## Bi2Se3, nanosheet
r2SCAN+D3(BJ) results
m_e*: 0.17 m0

## Zr3Mn8Si (P3m1), -1.2% uniaxial strain along [0001]
CHGNet 0.3.0 (machine-learned potential) results
cell volume per atom: 14 A^3/atom